{"compound": "GaAl₇N₈", "space_group": "Cm", "system": "Mo(Ga) center, chemically ordered alloy", "method": "r²SCAN", "dNN(Mo–N) at q = -1 [Å]": 2.08, "off-center distance of the Mo dopant, charge state -1 [Å]": 0.17, "dNN(Mo–N) at q = -2 [Å]": 2.15, "off-center distance of the Mo dopant, charge state -2 [Å]": 0.20}
{"compound": "h-BN", "system": "Moᵢ center", "method": "r2SCAN+rVV10", "dNN(Mo–N) at q = +2 [Å]": 2.29, "dNN(Mo–N) at q = +1 [Å]": 2.28, "dNN(Mo–B) at q = 0 [Å]": 2.32, "dNN(Mo–B) at q = -2 [Å]": 2.23}
{"compound": "ScAl7N8", "space_group": "Cm", "system": "Mo on Al's site, an ordered alloy, on the 2a site with 4 N neighbours at a mean 1.91 Å", "method": "DD-RSH-CAM", "dNN(Mo–N) at q = +3 [Å]": 1.83, "off-center distance of the Mo dopant, charge state +3 [Å]": 0.03, "dNN(Mo–N) at q = +2 [Å]": 1.89, "off-center distance of the Mo dopant, charge state +2 [Å]": 0.12, "dNN(Mo–N) at q = +1 [Å]": 1.94, "off-center distance of the Mo dopant, charge state +1 [Å]": 0.26}